vdW-DF3-opt1 run on Bi1 Ir1 Sc1 in F4̄3m, (110) slab, film thickness 4.5 Å finished: average DOS within approximately ±0.2 eV of the Fermi level = 1.049 states/eV per atom
PET-OMat-S (machine-learned potential) run on Cu4 Ni1 Pd1 Si2 in Cmmm finished: mixing enthalpy with respect to I4/mmm NiCu₂Si and I4/mmm PdCu₂Si = 15.56 meV per atom
PBEsol run on cesium peroxide (CsO) in Cmce, (110) slab, film thickness 13.3 Å finished: surface energy per unit area = 0.22 J/m²
rMGGAC run on ordered W₀.₆Mo₀.₄Si₂ in I4/mmm, As on the Si site (site 3 of 5), 5% As doping finished: average DOS within approximately ±0.4 eV of the Fermi level = 0.137 states/eV per atom